compound & symmetry & case & functional & remark & result \\
\hline
SnI$_2$O$_6$F$_2$ & - & P atom occupying an O lattice site (site 1 of 3) in a sheet, 1 in 18 & HSE06 & doubtful & conduction band minimum below the vacuum level 4.5 eV \\
CaSn$_2$ & - & (10$\bar{1}$0) thin film, about 12 Å thick, with Ge for the outermost Sn & HSE06 & doubtful: this k-mesh is coarse for a metal & electron work function 4.4 eV \\
orthorhombic Al$_2$GeO$_5$(001) surface & Cmcm & 9.4 Å film & PBEsol & - & calculated band gap E$_g$ 3.9 eV \\
monoclinic Sb$_2$S$_3$ & P2$_1$/m & two-dimensional crystal, 2 layers & SevenNet-l3i5+D3(BJ) (machine-learned potential) & - & cleavage energy 0.5 J/m2 \\
Ti$_3$C$_2$Si MAX phase & - & - & PBEsol & - & density of states N(E) averaged over approximately E$_F$ ± 0.4 eV 0.298 states/eV per atom \\
monoclinic ordered Hf$_{0.75}$Zr$_{0.25}$Se$_{1.25}$Te$_{0.75}$ & Cm & - & rev-vdW-DF2 & - & calculated E$_{LUMO}$ − E$_{HOMO}$ 0.000 eV \\
monoclinic PdAuBi$_4$(010) surface & P2$_1$/c & 6.8 Å film & PBEsol & - & calculated band gap E$_g$ 0.0 eV \\
tetragonal SrScAs & P4/nmm & - & TM & - & density of states N(E) averaged over approximately E$_F$ ± 0.4 eV 0.914 states/eV per atom \\